First-principles data

Calculations on MgCd7Te16 in P-1, triclinic with AMSET without the carriers' screening of phonons (r²SCAN's bands fitted to HSE06's, with spin-orbit coupling) yield a μ_e (AMSET, 900 K) of 11 cm2/V·s, an AMSET-calculated power factor (PF) at 900 K, maximised over electron concentration of 12.0 μW/(cm K²), a S (AMSET, n_e = 10¹⁹ cm⁻³, T = 900 K) of -462 uV/K, a peak dimensionless figure of merit for electron carriers at 900 K with an assumed phonon thermal conductivity κ_ph of 0.86, an AMSET electron mobility along the second-best axis at 900 K of 11 cm2/V·s and an electron POP scattering rate at 900 K (undoped crystal) of 209.4 per ps.